cubic Fr<sub>3</sub>IrH<sub>6</sub> in #225
functional: r2SCAN meta-GGA
mean Bader atomic volume of francium: 39.9 Å^3
mean Bader atomic volume of iridium: 21.8 Å^3
mean Bader atomic volume of hydrogen: 9.8 Å^3

orthorhombic Mg<sub>2</sub>Ir<sub>3</sub>Zn<sub>3</sub> in #38
functional: r2SCAN meta-GGA
DOS(E<sub>F</sub>) (with SOC): 0.48 per eV per atom
E<sub>coh</sub> (SOC): 3.67 eV/atom

hexagonal Ti<sub>4</sub>InSnN<sub>2</sub> in #187, 119Sn Mössbauer spectrum
functional: r2SCAN meta-GGA
isomer shift at Sn nuclei (CaSnO<sub>3</sub> or SnO<sub>2</sub> standard): 1.96 mm/s
QS(Sn): 2.18 mm/s
electric field gradient V<sub>zz</sub> at Sn: -26.2 ×10²¹ V/m²
η<sub>Q</sub>(Sn): 0.00

triclinic KP<sub>15</sub> (potassium pentadecaphosphide) in #2
functional: r2SCAN+rVV10 shifted to the HSE06 gap
computed energy difference ΔE (absorption onset minus band gap): 0.34 eV
absorption threshold for vertical transitions at α = 10 μm⁻¹: 2.61 eV
α<sub>direct</sub> at λ = 589 nm: 0.00 per μm
maximum theoretical PV efficiency for a 0.5-micrometer-thick absorber (direct absorption only): 13.8 %

hexagonal K<sub>6</sub>InTe<sub>4</sub>Cl in #186
functional: r2SCAN+rVV10
mean energy of the filled tellurium 5s states measured from the valence band edge: -9.52 eV
Te 5p orbital occupancy per atom: 5.0
mean energy of the filled tellurium 5p states measured from the valence band edge: -0.87 eV
Cl 3p orbital occupancy per atom: 5.8
mean energy of the filled chlorine 3p states measured from the valence band edge: -2.59 eV

Sc6Zr3In in P21/m
functional: r2SCAN meta-GGA
In 5p orbital occupancy per atom: 2.7
DOS-weighted average of E − E<sub>F</sub> over occupied In 5p states: -2.09 eV

triclinic NaC<sub>3</sub>H<sub>2</sub>O<sub>3</sub>N<sub>3</sub>·H<sub>2</sub>O in #2
functional: r2SCAN+rVV10
C 2p orbital occupancy per atom: 1.8
mean energy of the filled carbon 2p states measured from the valence band edge: -6.25 eV
O 2p orbital occupancy per atom: 4.8
mean energy of the filled oxygen 2p states measured from the valence band edge: -2.55 eV
N 2p orbital occupancy per atom: 3.9
mean energy of the filled nitrogen 2p states measured from the valence band edge: -4.69 eV

monoclinic Rb<sub>2</sub>SiOSe<sub>2</sub> in #12
functional: r2SCAN+rVV10 shifted to the HSE06 gap
long-wavelength refractive index: 1.85
high-frequency relative permittivity: 3.40
real part of the complex refractive index at 589 nm: 1.90
long-wavelength birefringence: 0.215
589 nm birefringence: 0.251
Abbe no.: 22